Computed values

one Zr atom on free-standing monolayer 1T-HfSe2 with two Se vacancies, one in each face and as close as they can be, at its deepest site / r2SCAN+rVV10 (remark: the spin state depends on the k-mesh) / local magnetic moment on the Zr atom from Hirshfeld partitioning: 1.02 μB / M_tot: 2 μB